First-principles data

Rh [Fm$\bar{3}$m], under uniaxial strain perpendicular to (110), in-plane lattice parameters fixed by r2SCAN (remark: run without spin, though a magnetic state lies lower at the highest stress) => distance between the Rh-Rh neighbours that the load stretches most (at 0% tensile strain) 2.687 Å, distance between the Rh-Rh neighbours that the load stretches most (at 1.2% tensile strain) 2.719 Å, distance between the Rh-Rh neighbours that the load stretches most (at 3% tensile strain) 2.768 Å, distance between the Rh-Rh neighbours that the load stretches most (at 6% tensile strain) 2.848 Å, distance between the Rh-Rh neighbours that the load stretches most (at 9% tensile strain) 2.929 Å